Simulation summary

Within r2SCAN, monoclinic ordered Hf0.5Zr2.5C2 in C2/m is found to have a 44 component of the elastic stiffness tensor in Voigt notation of 78.1 GPa, a 55 component of the elastic stiffness tensor in Voigt notation of 93.9 GPa, a 66 component of the elastic stiffness tensor in Voigt notation of 119 GPa, a 15 component of the elastic stiffness tensor in Voigt notation of -3.5 GPa, a 25 component of the elastic stiffness tensor in Voigt notation of 2.0 GPa and a 35 component of the elastic stiffness tensor in Voigt notation of -10.7 GPa.

triclinic C4H5ON2I in P-1 was studied in r²SCAN+rVV10, where its 44 component of the elastic stiffness tensor in Voigt notation equals 4.6 GPa, its 55 component of the elastic stiffness tensor in Voigt notation equals 9.9 GPa, its 66 component of the elastic stiffness tensor in Voigt notation equals 8.5 GPa, its 14 component of the elastic stiffness tensor in Voigt notation equals -1.1 GPa, its 15 component of the elastic stiffness tensor in Voigt notation equals 6.6 GPa and its 16 component of the elastic stiffness tensor in Voigt notation equals -1.7 GPa.

Hf4Cu2AsP in Pm was studied in r2SCAN, where its 11 component of the elastic stiffness tensor in Voigt notation equals 295 GPa, its 12 component of the elastic stiffness tensor in Voigt notation equals 102 GPa, its 13 component of the elastic stiffness tensor in Voigt notation equals 93.7 GPa, its 22 component of the elastic stiffness tensor in Voigt notation equals 275 GPa, its 23 component of the elastic stiffness tensor in Voigt notation equals 119 GPa and its 33 component of the elastic stiffness tensor in Voigt notation equals 240 GPa.

monoclinic Sr3Pd4Si2 in C2/m was studied in r2SCAN, where its 46 component of the elastic stiffness tensor in Voigt notation equals 8.9 GPa.

Within r²SCAN+rVV10, La6Bi2TeSe3 in C2/m is found to have a 44 component of the elastic stiffness tensor in Voigt notation of 69.5 GPa, a 55 component of the elastic stiffness tensor in Voigt notation of 27.8 GPa, a 66 component of the elastic stiffness tensor in Voigt notation of 23.1 GPa, a 15 component of the elastic stiffness tensor in Voigt notation of 21.1 GPa, a 25 component of the elastic stiffness tensor in Voigt notation of -12.1 GPa and a 35 component of the elastic stiffness tensor in Voigt notation of -9.8 GPa.

Within r2SCAN, orthorhombic Ba2Ga3Ge in Fmmm is found to have a 11 component of the elastic stiffness tensor in Voigt notation of 109 GPa, a 12 component of the elastic stiffness tensor in Voigt notation of 16.3 GPa, a 13 component of the elastic stiffness tensor in Voigt notation of 19.9 GPa, a 22 component of the elastic stiffness tensor in Voigt notation of 84.9 GPa, a 23 component of the elastic stiffness tensor in Voigt notation of 16.5 GPa and a 33 component of the elastic stiffness tensor in Voigt notation of 111 GPa.

Within r²SCAN+rVV10, La3BiTe2 in Immm is found to have a 44 component of the elastic stiffness tensor in Voigt notation of 15.2 GPa, a 55 component of the elastic stiffness tensor in Voigt notation of 67.3 GPa and a 66 component of the elastic stiffness tensor in Voigt notation of 15.4 GPa.

Within r²SCAN+U+rVV10, Cs5FeO4 in P21/c is found to have a 11 component of the elastic stiffness tensor in Voigt notation of 30.9 GPa, a 12 component of the elastic stiffness tensor in Voigt notation of 21.6 GPa, a 13 component of the elastic stiffness tensor in Voigt notation of 18.6 GPa, a 22 component of the elastic stiffness tensor in Voigt notation of 45.2 GPa, a 23 component of the elastic stiffness tensor in Voigt notation of 19.8 GPa and a 33 component of the elastic stiffness tensor in Voigt notation of 55.4 GPa.

Within r2SCAN, HfNb2C3 in P-3m1 is found to have a 11 component of the elastic stiffness tensor in Voigt notation of 559 GPa, a 12 component of the elastic stiffness tensor in Voigt notation of 136 GPa, a 13 component of the elastic stiffness tensor in Voigt notation of 167 GPa, a 33 component of the elastic stiffness tensor in Voigt notation of 543 GPa, a 44 component of the elastic stiffness tensor in Voigt notation of 231 GPa and a 14 component of the elastic stiffness tensor in Voigt notation of 28.5 GPa.

CsNi(CN)2Cl in I4/mmm was studied in r2SCAN, where its 11 component of the elastic stiffness tensor in Voigt notation equals 98.5 GPa, its 12 component of the elastic stiffness tensor in Voigt notation equals 71.8 GPa, its 13 component of the elastic stiffness tensor in Voigt notation equals 9.4 GPa, its 33 component of the elastic stiffness tensor in Voigt notation equals 30.1 GPa, its 44 component of the elastic stiffness tensor in Voigt notation equals 6.1 GPa and its 66 component of the elastic stiffness tensor in Voigt notation equals 49.0 GPa.

Within r2SCAN, orthorhombic GdNi4Si in Cmmm is found to have a 44 component of the elastic stiffness tensor in Voigt notation of 62.0 GPa, a 55 component of the elastic stiffness tensor in Voigt notation of 90.9 GPa and a 66 component of the elastic stiffness tensor in Voigt notation of 61.1 GPa.

Within r2SCAN, orthorhombic BaMgTe2O7 in Ama2 is found to have a 44 component of the elastic stiffness tensor in Voigt notation of 27.4 GPa, a 55 component of the elastic stiffness tensor in Voigt notation of 57.6 GPa and a 66 component of the elastic stiffness tensor in Voigt notation of 34.5 GPa.

tetragonal Co4Rh in I4/m was studied in r2SCAN, where its 16 component of the elastic stiffness tensor in Voigt notation equals 53.2 GPa.

Within r2SCAN, monoclinic Ti8TaBi2 in C2/m is found to have a 46 component of the elastic stiffness tensor in Voigt notation of 20.8 GPa.

monoclinic CrFe2SnC in C2/m was studied in r2SCAN, where its 46 component of the elastic stiffness tensor in Voigt notation equals 6.9 GPa.

Within r2SCAN, triclinic CuAuZn6 in P-1 is found to have a 11 component of the elastic stiffness tensor in Voigt notation of 152 GPa, a 12 component of the elastic stiffness tensor in Voigt notation of 81.7 GPa, a 13 component of the elastic stiffness tensor in Voigt notation of 82.2 GPa, a 22 component of the elastic stiffness tensor in Voigt notation of 151 GPa, a 23 component of the elastic stiffness tensor in Voigt notation of 83.4 GPa and a 33 component of the elastic stiffness tensor in Voigt notation of 149 GPa.